Q: What does DFT (PBE) give for the (100) surface of HfTi5N6 (C2/m) (12.9 Å film)?
A: The surface energy is 1.53 J/m².

Q: What does PET-MAD-S 1.6 (machine-learned potential) give for Au<sub>2</sub>Ag(11-20) surface (P-3m1) (film thickness 5.8 Å)?
A: The surface energy is 1.06 J/m².

Task: estimate the PBE+D3 result for InGaNAs(11-20) surface (R3m) (film thickness 3.7 Å) (remark: doubtful: it includes the strain energy of another functional's geometry).
Answer: surface energy 0.15 J/m²

Q: What does PET-OMat-S (machine-learned potential) give for PdNiGeSi(010) surface (Pmc2<sub>1</sub>) (film thickness 5.9 Å)?
A: The surface energy is 1.37 J/m².

Task: estimate the r2SCAN+D4 result for In<sub>3</sub>Ga<sub>2</sub>P<sub>2</sub>As<sub>3</sub>(11-20) surface (R3m) (film thickness 4.1 Å) (remark: doubtful: it includes the strain energy of another functional's geometry).
Answer: surface energy 0.59 J/m²

Q: What does DFT (PBEsol) give for WAs(110) surface (I4<sub>1</sub>md) (film thickness 3.5 Å) (remark: doubtful: it includes the strain energy of another functional's geometry)?
A: The surface energy is 1.60 J/m².

Task: estimate the optB88-vdW result for the (110) surface of MgZrRuIn (P4mm) (4.6 Å film) (remark: doubtful: it includes the strain energy of another functional's geometry).
Answer: surface energy 1.38 J/m²

Task: estimate the PET-OMAD-S (machine-learned potential) result for the (010) surface of In2Ga2AlP5 (Cm) (5.9 Å film).
Answer: surface energy 0.84 J/m²

Q: What does DFT (PBE) give for D019 Ni<sub>3</sub>Sn(0001) surface (film thickness 10.5 Å) (remark: doubtful: it includes the strain energy of another functional's geometry)?
A: The surface energy is 1.31 J/m².

Q: What does DFT-LDA give for rock-salt LuBi(001) surface (Fm-3m) (film thickness 9.2 Å) (remark: doubtful: it includes the strain energy of another functional's geometry)?
A: The surface energy is 0.69 J/m².

Task: estimate the DFT (PBEsol) result for BiYO<sub>2</sub>Te(100) surface (I4mm) (film thickness 5.8 Å) (remark: doubtful: it includes the strain energy of another functional's geometry).
Answer: surface energy 1.17 J/m²

Task: estimate the DFT (PBEsol) result for PtS<sub>2</sub>(001) surface (Pnnm) (film thickness 9.2 Å).
Answer: surface energy 0.63 J/m²

Task: estimate the DFT (PBE) result for ordered AlP<sub>0.5</sub>As<sub>0.5</sub>(11-20) surface (R3m) (film thickness 7.9 Å).
Answer: surface energy 0.77 J/m²

Q: What does DFT (PBE) give for Ti<sub>3</sub>Se<sub>4</sub>(0001) surface (P6<sub>3</sub>/m) (film thickness 3.6 Å)?
A: The surface energy is 0.41 J/m².

Task: estimate the SCAN result for ordered HgS<sub>0.5</sub>Se<sub>0.5</sub>(11-20) surface (P3m1) (film thickness 8.5 Å) (remark: doubtful: it includes the strain energy of another functional's geometry).
Answer: surface energy 0.14 J/m²

Q: What does MEAM (force field) give for Fe<sub>4</sub>Co(001) surface (I4/mmm) (film thickness 14.3 Å)?
A: The surface energy is 2.52 J/m².